DFT results

## Pt(MeCp)Me3 adsorbed on bare β-Si3N4(0001), coverage 0.67 per nm², reacted: split into PtC9H15 (on N and Si) and H (on N), 3 Pt-C and 1 C-H bonds opened
RPBE-D3//r2SCAN+rVV10 results
remark: not checked against measurements; the surface is metastable, as it has a lower form; other products may be lower
reactive adsorption energy relative to the gas-phase molecule (negative = exothermic): -6.61 eV

## SiH2(NHtBu)2 adsorbed on bare wurtzite ZnO(10-10), coverage 0.54 per nm², reacted: split into SiC8H21N2 (on O and Zn) and H (on Zn), 1 Si-H bond opened
ωB97M-V//r2SCAN+rVV10 results
remark: not checked against measurements; other products may be lower
reactive adsorption energy relative to the gas-phase molecule (negative = exothermic): -3.27 eV